First-principles data

Formula, Space group, Theory, Remark, Magnetization M [μ_B/atom]
MoTiGe, "Pnma, #62", DFT (r2SCAN), -, 0.00
Pt3Ni, "R-3m, #166", DFT (r2SCAN), the magnetic order is undecided, 0.43
FeTi63, "Fmm2, #42", DFT (r2SCAN), the magnetic order is undecided, 0.00
Ba24Ge7MoO40, I-4m2, r²SCANh, the magnetic order is undecided, 0.03
In2IrLa, "Cmcm, #63", DFT (r2SCAN), -, 0.00
CdHg2Se3, "Cc, #9", r²SCAN+rVV10, -, 0.00
Zr2ScSb, "I-4, #82", DFT (r2SCAN), the magnetic order is undecided, 0.14
Nb3TaSe2, "C2/m, #12", DFT (r2SCAN), -, 0.00
Au3Cu2, "I4/mmm, #139", DFT (r2SCAN), -, 0.00
AgHf2, "I4/mcm, #140", r²SCAN+rVV10, -, 0.00
rhombohedral Al4C3, "R-3m, #166", r²SCAN+D4, -, 0.00
ZrTl2I6, "R-3, #148", r²SCAN+rVV10, -, 0.00
RbHgNO3Br2, "P6_3/mmc, #194", r²SCAN+rVV10, -, 0.00
Ga8Ir4Sc3, "Fm-3m, #225", DFT (r2SCAN), -, 0.00
CuAg2SbTe4, "I-42m, #121", r²SCAN+rVV10, -, 0.00
Nb2AgSe4, "P3m1, #156", DFT (r2SCAN), -, 0.00
IrSbS, Pca21, DFT (r2SCAN), -, 0.00
PdLaSb, "P6_3/mmc, #194", DFT (r2SCAN), -, 0.00
Y3ZrN4, Cmmm, r²SCAN+rVV10, -, 0.00
Al4Cu2LaSi, "Pmm2, #25", r²SCAN+rVV10, -, 0.00
ZrLa3O, "Pm-3m, #221", r²SCAN+rVV10, -, 0.00
Co4LaCaAs4, "P4/mmm, #123", DFT (PBEsol), the magnetic order is undecided, 0.26
Tl4Zn3F10, I4/mmm, r²SCAN+rVV10, -, 0.00
Bi4TeS5, "Cm, #8", r²SCAN+rVV10, -, 0.00